Simulation summary

crystal; case; functional; remark; ΔΦB for electrons (P away from electrode − P toward electrode) [eV]
MFM capacitor at V = 0 (film: Pca21 ZrO2 (001), both electrodes: Pd (111)); 8 cation planes thick, fcc Pd strained to fit the film, abrupt single-domain model, polarization counted from cubic fluorite; PBEsol with a finer k-mesh on r2SCAN+rVV10 geometries; "the same calculation in r2SCAN+rVV10 missed its lab check; the electrode is strained by up to 5.9%; includes any change in the interface's bonding"; -0.64